DFT results

According to r2SCAN+rVV10, TlTaS2 (P63/mmc, No. 194) has a formation energy of -1.03 eV per atom. At the r²SCAN level, Cs2Ru(NO)Cl5·2H2O (P21/c, No. 14) shows a formation energy of -1.24 eV per atom. According to r²SCAN, CaZn2Ge2 (C2/m) has a formation energy of -0.38 eV per atom. According to r²SCAN, Mn2Pt5In (Pbam, No. 55) has a formation energy of -0.60 eV per atom. According to r2SCAN+rVV10, KCu2VCl8 (P-1) has a formation energy of -1.30 eV per atom. According to r²SCAN, Zr5NbRu4 (P4/mmm) has a formation energy of -0.55 eV per atom. According to r2SCAN+rVV10, BaCdSbI (R-3m, No. 166) has a formation energy of -1.16 eV per atom. At the r²SCAN level, Zr3Cu2Zn9 (Immm) shows a formation energy of -0.27 eV per atom.